{"compound": "Laves phase Bi2K", "experimental value": "a = 9.52 Å (cF24)", "method": "r2SCAN", "remark": "doubtful: the k-mesh, or the interpolation on it, may be too coarse", "a-axis length [Å]": 9.498, "theoretical density [g/cm^3]": 7.087, "average nearest-neighbor distance [Å]": 3.551, "mean separation ⟨d⟩ between bismuth and its 6 closest neighbors [Å]": 3.358}
{"compound": "Zn2SeTe", "space_group": "P3m1", "system": "(11-20) surface, 4.1 Å film", "method": "MACE-MPA-0 (machine-learned potential)", "surface energy γ [J/m2]": 0.2}
{"compound": "Sn3S2Se4", "space_group": "C2/m", "system": "sheet, 2 layers", "method": "PBE+D3(BJ)", "remark": "doubtful", "electron effective mass [m0]": 0.34}
{"compound": "K4I3Cl", "space_group": "Im-3m, No. 229", "method": "PET-OMat-S (machine-learned potential)", "Hill shear modulus [GPa]": 5.63, "VRH Young's modulus [GPa]": 14.79, "elastic constant C11 [GPa]": 33.02, "elastic constant C12 [GPa]": 3.31, "elastic constant C44 [GPa]": 2.54, "frequency of the highest optical mode at Γ in the computed cell [cm-1]": 103.8}